{"formula": "Rb2CaMgSb2", "sg": "P-4m2", "xc": "r2SCAN", "remark": "without LO-TO splitting", "highest phonon wavenumber at q = 0 (without LO–TO splitting) [cm^-1]": 221}